DFT results

r2SCAN+rVV10 run on amorphous SiO2 with a surface OH density of 4.1 nm⁻², band of the bend of OH bonded to Si (mixed with the Si-O stretch of OH bonded to Si; motion of the slab's own bonds; one mode per cell) at the reacting site after the step O-H* + (O)2HfCl2* → (O)3HfCl* + HCl (earlier: HfCl4 binds at O-H and loses Cl as HCl, then the grafted group loses Cl as HCl to another O-H), lateral cell size 1.5 nm² (remark: such values missed their lab check in r2SCAN+rVV10; one small patch, and a learned potential made the glass; the product may have lower forms; less sure, as it couples to atoms that were held) finished: band position (harmonic approximation) = 851 cm-1
PBEsol run on otherwise H-terminated Si(110), band of the Si-H stretch of SiH bonded to three Si (mixed with the Ge-H stretch of GeH3 bonded to Si; 2 modes per cell) at the reacting site before the step GeH3* → GeH* + H2(g) (at two bonded surface atoms (Si-GeH3 and Si-H)), lateral cell size 1.3 nm² finished: intensity-weighted band center in the harmonic approximation = 2087 cm-1
r²SCAN run on 2H-MoS2 [P63/mmc], N on S's site next to Ta on Mo's site, 2H polytype, at the measured lattice, charge 0, Cs symmetry, local vibrational mode: the 4th highest of 4, mostly of atoms other than the defect's N, in a phonon gap (remark: its lab check passed, but had no case like this) finished: harmonic wavenumber ν̃ = 247 cm-1
r2SCAN+rVV10 run on (0001)-oriented β-Si3N4 with 6.0 NH2 and 6.0 NH surface species per nm², band of the bend of CH bonded to two C and Hf (the 4th highest in wavenumber of 5 such; 2 modes per cell) at the reacting site after the step N-H* + HfCp(NMe2)3 → N-Hf(C5H5)(NMe2)2* + HNMe2, lateral cell size 1.5 nm² (remark: such values missed their lab check in r2SCAN+rVV10; the product may have lower forms) finished: intensity-weighted band center in the harmonic approximation = 923 cm-1, harmonic wavenumber after deuteration (H → D) = 739 cm-1
RPBE at r2SCAN's lattice run on 4H-SiC, O_i-C_i, 4H polytype, charge +1, Cs symmetry, local vibrational mode: the 3rd highest of 4 finished: harmonic wavenumber ν̃ = 1028 cm-1
PBEsol at r2SCAN's lattice run on α-Al2O3, H_i-Zr_Al, charge 0, C3 symmetry, local vibrational mode: the 2nd highest of 2, 2-fold degenerate finished: harmonic wavenumber ν̃ = 1132 cm-1
ωB97X-D3(BJ) run on gaseous IrI3⁺, quartet, cation of: iridium triiodide (remark: a ground state's spin is unsure) finished: harmonic normal-mode frequency no. 1 of 6 counted from the lowest = 32 cm-1, harmonic normal-mode frequency no. 2 of 6 counted from the lowest = 55 cm-1, harmonic normal-mode frequency no. 3 of 6 counted from the lowest = 56 cm-1, harmonic normal-mode frequency no. 4 of 6 counted from the lowest = 212 cm-1, harmonic normal-mode frequency no. 5 of 6 counted from the lowest = 270 cm-1, harmonic normal-mode frequency no. 6 of 6 counted from the lowest = 284 cm-1
PBEsol run on H/diamond(111) (one H on each outermost C), band of the bend of CH bonded to three C (2 modes per cell) at the reacting site before the step C-H* + HfCl4 → C-HfCl3* + HCl, lateral cell size 0.9 nm² finished: intensity-weighted band center in the harmonic approximation = 1208 cm-1
r²SCAN run on InGaZnO4 [P2/m], interstitial O, Ga and Zn ordered in rows, charge 0, C1 but nearly Cs symmetry, local vibrational mode: the only one, mainly a stretch of O-O (remark: its lab check passed, but had no case like this) finished: harmonic wavenumber ν̃ = 993 cm-1, harmonic vibrational frequency with ¹⁸O substituted for ¹⁶O at the defect O atom = 967 cm-1, harmonic wavenumber ν̃ with oxygen-18 substituted for one oxygen-16 atom at a distance of 1.45 Å from the defect's oxygen = 963 cm-1
PBEsol at r2SCAN's lattice run on wurtzite GaN [No. 186], H_i-F_i, charge 0, Cs symmetry, local vibrational mode: the 3rd highest of 8, a bend or wag of H across its bond to N (remark: may lie within the host's longitudinal optical band) finished: harmonic wavenumber ν̃ = 754 cm-1
r²SCAN run on β-Ga2O3 [C2/m], C on O's site next to N on O's site, charge +3, at a 3-fold site of O, C1 symmetry, local vibrational mode: the 2nd highest of 2, mainly a stretch of O-C (remark: its lab check passed, but had no case like this; the structure may be metastable in r2SCAN) finished: harmonic wavenumber ν̃ = 1036 cm-1, harmonic vibrational frequency with the defect's ¹⁴N replaced by ¹⁵N = 1034 cm-1, harmonic LVM frequency (defect carbon as ¹³C instead of ¹²C) = 1009 cm-1, harmonic vibrational frequency with ¹⁸O substituted for ¹⁶O at an O site 1.37 Å from the defect C atom = 1020 cm-1
ωB97X-D3(BJ) run on gaseous SiF2Br⁺, singlet, cation of: bromodifluorosilyl radical finished: harmonic normal-mode frequency no. 1 of 6 counted from the lowest = 205 cm-1, harmonic normal-mode frequency no. 2 of 6 counted from the lowest = 274 cm-1, harmonic normal-mode frequency no. 3 of 6 counted from the lowest = 298 cm-1, harmonic normal-mode frequency no. 4 of 6 counted from the lowest = 513 cm-1, harmonic normal-mode frequency no. 5 of 6 counted from the lowest = 1015 cm-1, harmonic normal-mode frequency no. 6 of 6 counted from the lowest = 1140 cm-1
PBEsol run on bare Ru(0001), band of the Mo-Cl stretch of Cl bonded to Mo (mixed with the Ru-O stretch of O bonded to Mo and Ru; one mode per cell) at the reacting site after the step MoO2Cl2 → MoO2Cl* + Cl*, 1.0 nm² cell (remark: such values missed their lab check in r2SCAN+rVV10; the product may have lower forms) finished: band position (harmonic approximation) = 408 cm-1
RPBE at r2SCAN's lattice run on m-HfO2, H_i-V_O, charge -2, at a 4-fold site of O, C1 symmetry, local vibrational mode: the 3rd highest of 3 (remark: may lie within the host's longitudinal optical band) finished: harmonic wavenumber ν̃ = 827 cm-1
ωB97X-D3(BJ) run on gaseous TiBr2, name: titanium dibromide finished: harmonic normal-mode frequency no. 1 of 4 counted from the lowest = 27 cm-1, harmonic normal-mode frequency no. 2 of 4 counted from the lowest = 29 cm-1, harmonic normal-mode frequency no. 3 of 4 counted from the lowest = 206 cm-1, harmonic normal-mode frequency no. 4 of 4 counted from the lowest = 403 cm-1
PBEsol at r2SCAN's lattice run on hafnon (HfSiO4), H_i-P_Si, charge 0, Cs symmetry, local vibrational mode: the 2nd highest of 6, a bend or wag of H across its bond to P finished: harmonic wavenumber ν̃ = 1433 cm-1
ωB97X-D3(BJ) run on gaseous Fe(NO), name: nitrosyliron (remark: a ground state's spin is unsure) finished: harmonic normal-mode frequency no. 1 of 4 counted from the lowest = 146 cm-1, harmonic normal-mode frequency no. 2 of 4 counted from the lowest = 150 cm-1, harmonic normal-mode frequency no. 3 of 4 counted from the lowest = 487 cm-1, harmonic normal-mode frequency no. 4 of 4 counted from the lowest = 1867 cm-1
r²SCAN run on tungstenite (WS2) [No. 194], H_i-H_i, 2H polytype, at the measured lattice, charge 0, C2h symmetry, local vibrational mode: the 5th highest of 5, a hindered rotation of H2, far from harmonic (remark: may lie within the host's longitudinal optical band) finished: harmonic wavenumber ν̃ = 459 cm-1
r2SCAN+rVV10 run on otherwise H-terminated Ge(110), gain peak (mostly the Ge-H stretch of GeH bonded to three Ge) in the infrared difference spectrum (after less before, reacting groups only, field normal to the surface, 20 cm-1 line width) of the step AsH3(g) → AsH2* + H* (at two bonded surface atoms (bare Ge and bare Ge)), lateral cell size 1.4 nm² (remark: the product may have lower forms) finished: band position (harmonic approximation) = 2044 cm-1
r2SCAN+rVV10 run on AlN(10-10) surface with each top-layer Al capped by one NH2 and each top-layer N by one H, gain peak (mostly the symmetric N-H stretch of NH2 bonded to Al and Hf) in the infrared difference spectrum (after less before, reacting groups only, field normal to the surface, 20 cm-1 line width) of the step N-H* + HfCl4 → N-HfCl3* + HCl, lateral cell size 0.9 nm² (remark: noisy force constants; the product may have lower forms) finished: band position (harmonic approximation) = 3398 cm-1
r²SCAN run on wurtzite ZnO [P63mc], C on O's site, charge -1, Cs symmetry, local vibrational mode: the highest of 3, mainly a stretch of Zn-C (remark: its lab check passed, but had no case like this) finished: harmonic wavenumber ν̃ = 633 cm-1, harmonic LVM frequency (defect carbon as ¹³C instead of ¹²C) = 613 cm-1
RPBE at r2SCAN's lattice run on bromellite (BeO), V_Be-B_Be, charge +1, C1 symmetry, local vibrational mode: the only one, mainly a stretch of O-B (remark: its lab check passed, but had no case like this; may lie within the host's longitudinal optical band) finished: harmonic wavenumber ν̃ = 1101 cm-1
ωB97X-D3(BJ) run on gaseous InF2Br⁻, doublet, anion of: bromodifluoroindium finished: harmonic normal-mode frequency no. 1 of 6 counted from the lowest = 88 cm-1, harmonic normal-mode frequency no. 2 of 6 counted from the lowest = 111 cm-1, harmonic normal-mode frequency no. 3 of 6 counted from the lowest = 146 cm-1, harmonic normal-mode frequency no. 4 of 6 counted from the lowest = 209 cm-1, harmonic normal-mode frequency no. 5 of 6 counted from the lowest = 487 cm-1, harmonic normal-mode frequency no. 6 of 6 counted from the lowest = 493 cm-1
ωB97X-D3(BJ) run on gaseous MoH2Cl⁺, quintet, rearranged, cation of: chlorodihydridomolybdenum finished: harmonic normal-mode frequency no. 1 of 6 counted from the lowest = 138 cm-1, harmonic normal-mode frequency no. 2 of 6 counted from the lowest = 201 cm-1, harmonic normal-mode frequency no. 3 of 6 counted from the lowest = 462 cm-1, harmonic normal-mode frequency no. 4 of 6 counted from the lowest = 783 cm-1, harmonic normal-mode frequency no. 5 of 6 counted from the lowest = 1157 cm-1, harmonic normal-mode frequency no. 6 of 6 counted from the lowest = 3889 cm-1